Calculated properties

| Compound | Case | Functional | Remark | Result |
|---|---|---|---|---|
| interstitial N$_2$ in a-InGaZnO with In:Ga:Zn = 3:1:2 | - | HSE06 (relaxed in HSE06) | a learned potential made the glass; not checked against measurements; a lower hop is often missed; one hop doesn't show how mobile it is | standard deviation across sites next to voids of the minimum single-jump diffusion barrier of N$_2$ (q = 0) 0.86 eV |
| the gas-phase reaction Ru(C2H5)Cp(CO)2 + Si(OH)(OSiH3)3 → Ru(OSi(OSiH3)3)Cp(CO)2 + C2H6 | second reactant: a molecular model of a lone silanol; surface modeled: silica | transition-state theory with Eckart tunneling on PBE0-D3(BJ)//ωB97X-D3(BJ) | not checked against measurements; a lower saddle may exist | decadic logarithm of the reaction rate constant in cm³ per molecule per second at 100 °C in the high-pressure limit -35.3; decadic logarithm of the reaction rate constant in cm³ per molecule per second at 200 °C in the high-pressure limit -31.4; decadic logarithm of the reaction rate constant in cm³ per molecule per second at 300 °C in the high-pressure limit -28.9; decadic logarithm of the reaction rate constant in cm³ per molecule per second at 400 °C in the high-pressure limit -27.2 |